Simulation summary

Formula  Symmetry  System  Method  Remark  Calculated band-gap energy [eV]
hexagonal intermetallic Ti3Co2Ga3  P-62m  -  TPSS  -  0.0
hexagonal intermetallic Au5Cd  P-62m  -  r2SCAN  -  0.0
orthorhombic hafnium ruthenium germanide HfRuGe  Pnma  -1% (100) biaxial strain  PBEsol  -  0.0
tetragonal Sc4AsSe3  I4/mmm  -  HSE06  -  0.0
orthorhombic barium zirconium titanium oxide Ba3ZrTi2O9  Amm2  +0.5% (001) biaxial strain  evGW0@r2SCAN  -  3.8
tetragonal zinc indium lead arsenide ZnIn2PbAs4  I-42m  -  SG4  -  0.0
monoclinic NbZrSe3Te  Pm  -3% (001) biaxial strain  HSE12s  -  0.0
tetragonal intermetallic La2Rh4PtBi3  P-4m2  -  HSE06  -  0.0
hexagonal intermetallic ZrPdNiAl  P-6m2  -  r2SCAN  -  0.0
tetragonal intermetallic Ta2RuCo  P4/mmm  at p = 4 GPa  WC  -  0.0
rhombohedral Al2In3As4Sb  R3m  -  MN15  -  1.9
tetragonal rubidium calcium magnesium antimonide Rb2CaMgSb2  P-4m2  -  SCAN0  -  2.7
Au4CoGa  Cmmm  -  HSE12  -  0.0
monoclinic intermetallic Mn5Fe  Cm  +1.6% equibiaxial strain in (100), other strain components zero  HSE06  -  0.0
hexagonal lutetium zinc germanide LuZnGe  P63/mmc  cell parameters taken from LaZnGe  HSE06  -  0.0
Hf3Zr3Ta2N2  Fmmm  -  r2SCAN+SOC  -  0.0
monoclinic strontium manganese tungsten oxide Sr2MnWO6  P21/c  +1.6% (100) biaxial strain  HSE06  not the ground state  2.7
monoclinic titanium tin platinum sulfide Ti2SnPtS8  P2/m  cell parameters taken from Ti2SnPtSe8  r2SCAN+D3(BJ)  doubtful: the gap is so narrow that the bands may be crossed or inverted  0.1
cubic intermetallic Ba2PtFeZn6  Fm-3m  at p = 8 GPa  MGGAC  -  0.0
monoclinic barium indium bismuth phosphide Ba2InBiP  P21/m  at p = 0.5 GPa  r2SCAN  -  0.0
monoclinic dibarium trisilicate (Ba2Si3O8)  P21  -1.5% (001) biaxial strain  HSE06  -  6.3
La4BiS7  P-4m2  -  HSE06  -  0.0
tetragonal intermetallic Nb5W4Co  P4/mmm  +1.5% (100) biaxial strain  PBEsol  not the ground state; doubtful  0.0
monoclinic AgNCO  Cm  -  SOGGA  -  1.7